compound & space group & system & method & remark & result \\
\hline
hexagonal La2O3(0001) + 11.6 HCl/nm² (adsorbed on the bare surface) & - & surface unit cell of 1.20 nm² & r2SCAN+rVV10 & a rebuilt layer, which a real surface needn't reach & Q_Bader (mean, before modification) of surface O that ends up bonded to 1 added H -1.40 e; mean net atomic charge (Bader) after modification, surface O with 1 added H neighbors -1.33 e; mean O–La back-bond length before modification, for back bonds that stay intact, surface O bonded to 1 of the added H 2.538 angstrom; average backbond length to La after the modification for surface O bound to 1 of the added H (intact backbonds only) 2.575 angstrom \\
amorphous SiO2 surface carrying 4.1 × 10¹⁴ OH/cm² & - & band of the Si-O stretch of OH bonded to Si (the higher in wavenumber of 2 such; one mode per cell) at the reacting site before the step O-H* + O-HfBr3* → (O)2HfBr2* + HBr (earlier: HfBr4 binds at O-H and loses Br as HBr), 1.5 nm² supercell & rev-vdW-DF2 & one small patch, and a learned potential made the glass & ⟨d⟩ of the stretching bonds 1.602 angstrom \\
F segregated to the coincidence interface between Cu(111) and C-terminated 3C-SiC(-1-1-1) & - & site of lowest segregation energy, one solute atom per 0.72 nm², near-coincidence match of 13:9 surface cells, in-plane rotation 13.9°, misfit accommodated by straining SiC -1.4% and -1.4% & DFT-r2SCAN & an idealized interface, with no sites tried inside the SiC & nearest Cu neighbor distance of the F solute 2.09 angstrom; Bader charge on the F solute atom -0.75 e; Voronoi cell volume of the F solute 11.6 Å³ \\
F/GaAs(110) with 5.9 F atoms nm⁻² adsorbed on the originally clean surface & - & surface unit cell of 1.35 nm² & rev-vdW-DF2//r2SCAN+rVV10 & a rebuilt layer, which a real surface needn't reach; r2SCAN+rVV10 missed its lab check on level shifts & vacuum level shift relative to the unmodified surface, referenced to the electrostatic potential deep in the slab 1.61 eV \\
monolayer CuScP2Se6 in the CuInP2S6 structure & - & up-polarized, optimized from a polar initial structure & DFT-PBEsol & not checked against measurements; another form is lower than the polar one & calculated E_g 1.4 eV \\
MoOCl4(ads) → MoOCl3(ads) + Cl(ads) on Si-terminated Mo3Si(110) at an Cl precoverage of 7.4 nm⁻² & - & 1.35 nm² surface supercell & optB88-vdW//rev-vdW-DF2 & the same calculation in rev-vdW-DF2 missed its lab check on clean surfaces' barriers; the layer rearranges into a higher form than its reference, and a lower one may exist; only an estimate, as no saddle converged & reaction barrier measured from the adsorbed reactant 1.49 eV \\
an As vacancy near the interface of HfO2 on GaAs(110) & - & 5.0 Å into the GaAs from interface 1, the upper (110) face of GaAs against HfO2, at a site bonded to 4 Ga & DFT-HSE06 & one site in one model; a metastable level; this method missed its lab check & +3/+2 trap level above the GaAs valence band edge 0.11 eV; depth of the (+3/+2) level below the GaAs conduction band minimum 1.14 eV; ε(+3/+2) − E_VBM, a-HfO2 3.54 eV; (+3/+2) charge transition level below the CBM of amorphous HfO2 2.02 eV; +1/0 trap level above the GaAs valence band edge 0.79 eV; depth of the (+1/0) level below the GaAs conduction band minimum 0.46 eV \\
Br substituted for one Mo atom 2.3 Å beneath the Mo/Si-terminated tetragonal MoSi2(110) surface & - & Br displaced from the lattice site after relaxation & r2SCAN+rVV10 on rescaled rev-vdW-DF2 geometries & the same calculation in rev-vdW-DF2 missed its lab check on pure metals; a host atom moved far off its site; metastable, as a structure with a displaced host atom lies over 1 eV lower & substitutional formation energy E_f (μ_Br from gaseous HBr minus 1/2 H2, μ_Mo from bulk solid Mo) 5.96 eV; energy of segregation from the corresponding site 4.6 Å deep to this site (negative if favorable) -2.22 eV \\
orthorhombic Si2CN4 & Aea2 & Cr on the C site (Cr(C)), using elemental reference phases for the atomic chemical potentials & rev-vdW-DF2 with HSE06 band edges & not converged with the cell's size; not checked against measurements & defect formation energy at mid-gap 2.27 eV; defect charge state q (E_F at midgap) 0.00 e \\
β-Ga2O3 & - & N on the O site neighboring Si on the Ga site (N(O)–Si(Ga)), charge 0, at a 4-fold site of O and a 4-fold site of Ga, Cs symmetry, local vibrational mode: the 4th highest of 4 & DFT-r2SCAN & its lab check passed, but had no case like this; may lie within the host's longitudinal optical band & harmonic ¹⁴N → ¹⁵N isotope shift for the defect N atom -1.3 cm-1 \\
CuAu-I ordered InGaAs2 & P-4m2 & S on As's site next to Zn on Ga's site, In and Ga in alternate (001) planes (the real alloy is mostly random), charge 0, atom: Zn with 3 As at 2.45 to 2.46 Å and 1 S at 2.58 Å, part of the defect & PBEsol ΔSCF on r2SCAN geometries & such values missed their lab check, which had only other elements; one k-point can split like atoms by about 0.3 eV & Zn 2p XPS chemical shift vs. Zn on the Ga site (q = -1) 0.43 eV \\
bare Cu(111) & - & band of the C-H stretch of CH bonded to two C and Ru (5 modes per cell) at the reacting site after the step RuCp2 → Ru(C5H5)* + C5H5*, 0.9 nm² cell & DFT-PBEsol & such values missed their lab check in r2SCAN+rVV10; the product may have lower forms & harmonic vibrational frequency (intensity-weighted average) 3155 cm-1 \\